Calculations on a C atom (in C5H5; bonded to H and 2 C, and to Pd of the surface; one of 5 alike) of reacted MgCp2 (split into C5H5Mg (on Pd) and C5H5 (on Pd)) on clean Pd(111) surface (surface coverage 0.95 nm⁻²) with PBEsol ΔSCF on r2SCAN+rVV10 geometries (remark: not checked against measurements; other products may be lower) yield a core-level C 1s binding-energy shift (relative to C bonded to H, 2 C and Mg in gaseous MgCp2, after adding the adsorbate-free surface's work function) of -0.51 eV.

With r2SCAN+rVV10, we obtain for Ca and Hf co-doped wurtzite GaN (8.33% and 8.33% of cation sites, respectively) ((0001) layer under equibiaxial strain of +2%, one Ga40Ca4Hf4N48 special quasi-random cell, domain-wall-free polarity inversion through the h-BN-like layered structure) a volume per cation at the transition state of 23.10 Å³, a c/a ratio at the saddle point of 1.448 and a theoretical band-gap energy (at the transition state) of 1.7 eV.

With HSE06 on r2SCAN+rVV10 geometries, we obtain for polar Pca2₁ ZrO2 containing Zn on 3.12% of cation sites together with compensating O-site vacancies on 1.56% of O sites (in-plane lattice fixed to the polar phase's (001) plane at -2% biaxial strain, most stable orientation of this phase, one Zr31ZnO63 special quasirandom structure) (remark: not checked against measurements) a ΔE_HOMO relative to the polar Pca2_1 film, aligned at the anions of -0.02 eV and a ΔE_CBM vs polar Pca21 film (anion alignment) of -0.04 eV.

With optB86b-vdW on r2SCAN geometries, we obtain for Ca migration by the vacancy mechanism in W2C (P-31m) (on W's site, paired with a vacancy of W, rich limits set by the pure elements or spontaneous vacancies, ignoring other compounds) (remark: the same calculation in r2SCAN missed its lab check; diffusion in real samples may be far faster) an activation energy of diffusion with equilibrium vacancies, W-rich of 4.67 eV and an activation energy of diffusion with equilibrium vacancies, C-rich of 4.59 eV.

With binary-encounter-Bethe (BEB) theory on G0W0 levels//ωB97X-D3(BJ), we obtain for gaseous SiCl3Br (name: bromotrichlorosilane) (remark: not checked against measurements) a total EI cross section (100 eV) of 15.6 Å², a total EI cross section (200 eV) of 11.9 Å², a total EI cross section (500 eV) of 6.74 Å² and a total EI cross section (1000 eV) of 4.02 Å².

Calculations on the band of the symmetric C-H stretch of CH3 bonded to N (4 modes per cell) at the reacting site after the step Hf-O-H* + SiH(NMe2)3 → Hf-O-SiH(NMe2)2* + HNMe2 (earlier: HfCl4 binds at O-H and loses Cl as HCl, then H2O replaces the grafted group's Cl with OH, releasing HCl (three times)) on α-cristobalite SiO2(101) with 4.9 single silanols per nm² (1.6 nm² cell) with rev-vdW-DF2 (remark: not checked against measurements; the product may have lower forms) yield an integrated IR absorption intensity per cell, polarised along the surface normal of 87 km/mol.

With RPBE//rev-vdW-DF2, we obtain for CCCHCCF on Al/Cu-terminated θ-CuAl2(101) (remark: the same calculation in rev-vdW-DF2 missed its lab check) a formation energy referenced to gas-phase CH4, HF and H2 of 10.13 eV.

Calculations on the reaction in which H2O2 in water oxidizes the gallium–phosphorus bond of the GaP model cluster Ga(OH)2(H2O)-PH2 (extra explicit H2O: 3, etchant: 1 mol/L, reaction type: multistep oxidation) with ωB97M-V/C-PCM//B3LYP-D4 (remark: this method missed its lab check; includes the metal's uptake of water; the metal may hold too few waters) yield a ΔG(separated reactants → TS1) for Ga-O formation with 2 H transfers at 25 °C of 29.3 kJ mol⁻¹, a free energy of intermediate 1 (bond not yet cleaved, new ligand other than water bound to the metal) at 25 °C with respect to the separated reactants of -6.9 kJ mol⁻¹, a ΔG of TS2 vs. separated reactants (H transfer, 25 °C) of 62.9 kJ mol⁻¹ and a G(INT2) − G(separated reactants) at 25 °C (bond intact, new non-aqua ligand on the metal) of 8.0 kJ mol⁻¹.

With rev-vdW-DF2, we obtain for the reaction Mo(PF3)6(g) + 12 (CH3)3CNH2(g) → Mo(s) + 12 CH3C(CH2)CH3(g) + 6 N2(g) + 6 PH3(g) + 18 HF(g) (remark: this method missed its lab check, putting depositions too far uphill) a free energy change of the reaction at 300 °C, 1 bar of each gas of 0.26 eV.

With LDA on rescaled PBEsol geometries, we obtain for the Ru impurity on the (111) surface of Rh (Fm-3m) (hcp-site ruthenium adatoms on the 12.3 Å wide terraces of non-reconstructed vicinal (332), spaced 8.0 Å apart parallel to the close-packed B step with triangular microfacets) a μ(Ru) of 0.0 μB.

With r2SCAN on HSE06 geometries, we obtain for B on Al's site next to S on N's site in wurtzite AlN (P63mc) (charge 0, spin 1/2, about Cs symmetry, nucleus: B with 3 N at 1.60 to 1.61 Å, part of the defect and with the most spin) (remark: this charge is never the stable one; in a test radical the isotropic part was over 25% off the all-electron value) a ¹¹B Fermi contact term A_iso of 124 MHz and a ¹¹B anisotropic hyperfine constant b (A∥ = a + 2b) of 34.4 MHz.

Calculations on an ordered monolayer of the phosphonic acid C12H11O3P (R-PO(OH)2 → RPO3H* + ½ H2, R = biphenyl-4-yl) on bare Ag(111) surface with optB88-vdW on rev-vdW-DF2 geometries (remark: not checked against measurements; a small difference, which magnifies errors) yield an energy change per molecule added on taking the packing density from 3.47 to 3.97 per nm² (negative if energy is released) of -3.3 eV and an energy change per molecule added on taking the packing density from 3.97 to 4.63 per nm² (negative if energy is released) of -2.3 eV.

With r2SCAN+rVV10, we obtain for the band of the rock of CH3 bonded to Si (mixed with the antisymmetric Si-C stretch of CH3 bonded to Si; the 2nd highest in wavenumber of 3 such; 2 modes per cell) at the reacting site before the step SiMe3* → SiMe2* + Me* (earlier: SiMe3(NMe2) dissociates at its bond to NMe2) on clean Al(111) surface (cell area 1.1 nm²) a weight of the assigned motion in the band of 68 %.

With LAK on r2SCAN geometries, we obtain for an O atom (bonded to 3 In at 2.04 to 2.17 Å) (the higher in coupling of 2 such) in amorphous In2O3 (defect-free, melt-quenched sample 7) (remark: such values missed their lab check; a learned potential made the glass) a ¹⁷O QCC (C_Q) of 5.09 MHz.

Calculations on cleavage fracture on (211) planes in ScN (Fm-3m) (cleavage across an interplanar gap of 0.92 Å, exposing Sc and N atoms on each side) with r2SCAN (remark: on a k-mesh that may miss the band edges) yield a theoretical bandgap at a rigid opening displacement of 0.15 Å of 0.60 eV, a theoretical bandgap at a rigid opening displacement of 0.3 Å of 0.54 eV, a theoretical bandgap at a rigid opening displacement of 0.45 Å of 0.45 eV, a theoretical bandgap at a rigid opening displacement of 0.6 Å of 0.33 eV, a theoretical bandgap at a rigid opening displacement of 0.71 Å of 0.24 eV and a theoretical bandgap at a rigid opening displacement of 0.8 Å of 0.16 eV.

With r2SCAN on HSE06 geometries, we obtain for substitutional germanium paired with substitutional tellurium in diamond cubic Si (Fd-3m) (charge +1, spin 1/2, about C3v symmetry, nucleus: Si with 4 Si at 2.35 to 2.36 Å, 3.61 Å from the atom with the most spin, mean of 3 alike) (remark: probably depends on the cell's size; sensitive to the k-mesh; the isotropic part lacks core polarization) a ²⁹Si isotropic hyperfine coupling constant of -5.35 MHz and a ²⁹Si dipolar hyperfine coupling T (A∥ = a_iso + 2T) of 0.28 MHz.

Calculations on an O atom (neighbours Zn at 2.04 Å (which has 4 O), In at 2.11 Å (5 O), In at 2.20 Å (6 O), In at 2.57 Å (6 O)) in a-InZnO (In:Zn = 2:1) (non-defective cell, melt-quench realization 2, spectrum broadened by 1 eV, photon energies calibrated using the experimental ZnO peak) with r2SCAN with half a core hole (remark: not checked against measurements; a learned potential made the glass) yield a σ_peak (O K-edge absorption, 1st of 2 peaks) of 1.12 Mb and an O K-edge XAS intensity at the top of peak 2 of 2 (as a cross section) of 1.17 Mb.

With r2SCAN+rVV10//rev-vdW-DF2, we obtain for SiH3SiH2SiH2 adsorbed on Si-terminated PtSi(011) (axes b < a < c) with 5.1 F per nm² adsorbed beforehand (surface cell area 1.58 nm²) (remark: the same calculation in rev-vdW-DF2 missed its lab check on clean surfaces) a formation energy referenced to gas-phase SiH4 and H2 of -0.47 eV and an adsorption energy difference from the bare surface (positive if weaker) of 0.73 eV.

With LAK on r2SCAN geometries, we obtain for an O atom (bonded to 2 In and 1 Ga; 2.45 Å from the defect) at an O vacancy holding one H (charge -1; as H on metal; the missing O was bonded to 2 In and 1 Ga; nearest metals In at 1.8 Å, In at 1.8 Å, Ga at 2.1 Å, In at 3.1 Å and Ga at 3.2 Å) in a-InGaZnO (In:Ga:Zn = 4:2:3) (remark: such values missed their lab check; a learned potential made the glass; it may ionize in a larger cell; metals trap two of the electrons, and in HSE06 such forms are almost never as stable as charge +1) a ¹⁷O QCC (C_Q) of 3.08 MHz.

Calculations on SiC (F-43m) (in tension along [211], other stresses relaxed) with r2SCAN (remark: not checked against measurements) yield an engineering tensile strain at peak stress of 17.5 %.

Calculations on an O atom (bonded to 2 In and 2 Ga; 3.55 Å from the defect) at interstitial H (charge +1; as a hydroxyl; nearest metals In at 2.7 Å, In at 2.7 Å, In at 2.8 Å, Ga at 3.0 Å and Ga at 3.4 Å) in amorphous In-Ga oxide (In:Ga = 1:1) with LAK on r2SCAN geometries (remark: such values missed their lab check; a learned potential made the glass) yield a ¹⁷O QCC (C_Q) of 3.16 MHz.

With r2SCAN, we obtain for a substrate-free layer, 1.17 nm thick, parallel to the (010) plane of NiSi (Pnma) (slab of 7 atomic layers, ordered Cl adlayer (3.5 atoms/nm²) on the top surface) a relaxed d_1,2 (top layer = 1) of 1.517 angstrom, a relaxed d_2,3 (top layer = 1) of 1.660 angstrom and a relaxed d_3,4 (top layer = 1) of 1.660 angstrom.

Calculations on the cleavage of the Ge–Ge bond in the Ge cluster model GeH2(GeH3)-GeH3 by aqueous HF2⁻ (1 M etchant, +4 explicit H2O, direct reaction, no adduct formed) with r2SCAN-D4/SMD//B3LYP-D4 (remark: this method missed its lab check; the change with temperature is unreliable; rough, as its top isn't a saddle; ωB97M-V's barriers for Ge and SiGe are far above those from measured etch rates) yield a log10 of the Eyring rate constant per bond (s⁻¹) at 80 °C and 1 M etchant of -9.7.

With LAK on r2SCAN geometries, we obtain for an H atom (neighbours Ga at 1.52 Å (which has 3 O); nearest O at 2.38 and 2.56 Å) at interstitial H (charge -1; as H on metal; nearest metals Ga at 1.5 Å, Ga at 2.8 Å, Ga at 3.0 Å, Ga at 3.3 Å and In at 3.4 Å) in amorphous In-Ga oxide (In:Ga = 1:2) (remark: such values missed their lab check, which had only other elements; a learned potential made the glass; usually not the lowest form at this charge) a ²H QCC (C_Q) of 0.092 MHz and a quadrupolar asymmetry of 0.01.